Simulation summary

## Ta4N3 [I4/mmm], interstitial silver, NaCl-derived structure with ordered structural vacancies
r²SCAN results
Bader charge of Ag: -1.03 e
magnetic moment of Ag: 0 μB
relaxation volume: 17.2 Å³
shortest Ag-Ta distance: 2.42 Å
shortest Ag-N distance: 3.06 Å